First-principles data

thallium gallium oxide (Tl₂Ga₄O₉) in P3c1 | r²SCAN | hydrogenic donor binding energy 8.8 meV | effective Bohr radius of a hydrogenic donor 44.6 Å | effective static dielectric constant seen by a point charge 18.4